First-principles data

VInRb$_2$Br$_6$ (#87) was studied in HSE06, where its calculated least direct gap equals 0.79 eV.